Simulation summary

Formula	System	Method	Remark	E − Ev of Si for the vertical -1 → -2 transition [eV]	Relaxation energy after the vertical transition from charge -1 to -2 [eV]	E − Ev of Si for the vertical -2 → -1 transition [eV]	Relaxation energy after the vertical transition from charge -2 to -1 [eV]	Offset ΔQ of the potential energy minima in the configuration coordinate diagram, -1/-2 [amu^½ Å]
Si vacancy near the interface of a HfO2/SiO2 stack on Si(001)	interface 1: upper (001) face of Si next to SiO2, distance into Si: 1.7 Å, site coordination: 4 Si	HSE06	one site in one model; one charge is only metastable; includes a wider rearrangement of the stack; not converged with the cell's size; this method missed its lab check	1.32	0.14	0.99	0.19	2.1